Calculated properties

[GGA-PBEsol] trigonal Br6GeRbSb [P312], neutral F_i defect, 27-atom cell, from the pure elements: formation energy = -0.2 eV
[r²SCAN] rhombohedral InMn2O6Ta [R3], neutral Mn_In defect, 40-atom cell: average outward displacement of the defect's nearest neighbors = 0.023 Å, max. displacement of host atoms = 0.323 Å
[PET-OMAD-S (machine-learned potential)] monoclinic P2Pd8Sb [C2/m]: lowest optical phonon frequency at Γ (imaginary shown as negative) = 38.59 cm^-1
[HSE] ramsdellite titanium dioxide [Pnma], (100) surface, 9.4 Å film (remark: doubtful: it includes the strain energy of another functional's geometry): surface energy per unit area = 0.5 J m⁻²; vs expt.: TiO2 (rutile, P42/mnm): mean surface energy = 2.2 J/m² (calorimetry)
[OFR2] monoclinic AuCsTe2Zn [C2/m], Hg_Zn defect, 1 in 6 (remark: doubtful: it includes the strain energy of another functional's geometry): substitution energy E_sub = 0.7 eV
[HSEsol] monoclinic F6In2Ti [C2/m], (010) surface, 11.3 Å film: calculated minimum direct band gap = 2.279 eV
[DFT-LDA] monoclinic Se6TiZr2 [C2/m]: electronic density of states near the Fermi level (within about 0.4 eV) = 0.248 states/eV per atom
[PET-OMat-S (machine-learned potential)] orthorhombic CdHgSeTe [Pmc2_1]: B0 = 37 GPa